Computed values

Crystal, Theory, Mean electron effective mass [m_e]
K2NiF4-type Ba2SnO4, LDA, 0.38